RbHg2InF8 [P-1]; HSE06; calculated E_g (direct) 4.24 eV; calculated band gap including spin-orbit coupling 3.84 eV; calculated direct gap E_g,dir with spin-orbit coupling included 4.16 eV
CuFeAtO6 [P42nm]; r2SCAN+U; N(E_F) 0.18 per eV per atom
La2MgCu4Ga3 [P-4m2]; r2SCAN; interband imaginary permittivity ε″ at 0.5 eV 110; interband imaginary permittivity ε″ at 0.75 eV 56; interband imaginary permittivity ε″ at 1 eV 35; interband imaginary permittivity ε″ at 1.25 eV 27; interband imaginary permittivity ε″ at 1.5 eV 18; interband imaginary permittivity ε″ at 2 eV 12
C26H34Cl4NOPPd [P1]; r2SCAN+rVV10; average Bader volume per N atom 11.3 Å3; average Bader volume per H atom 6.6 Å3; average Bader volume per Pd atom 19.3 Å3; average Bader volume per C atom 9.9 Å3; average Bader volume per P atom 13.1 Å3; average Bader volume per O atom 14.2 Å3
Cu3GeSe2S2 [C2]; r2SCAN; reflectivity for light of wavelength 450 nm 22 %; reflectivity for light of wavelength 550 nm 24 %; reflectivity for light of wavelength 633 nm 25 %; reflectivity for light of wavelength 650 nm 24 %
Sc3Al [Pm-3m]; r2SCAN; volume magnetization μ_0M 0.23 T; spin polarization at E_F 56 %
LaCoAl [Pnma]; r2SCAN; formation energy from the elements -0.23 eV atom⁻¹
La2Pd6SiB [R-3m]; r2SCAN; average Bader volume per La atom 20.9 Å3; average Bader volume per Pd atom 19.5 Å3; average Bader volume per Si atom 15.4 Å3; average Bader volume per B atom 6.5 Å3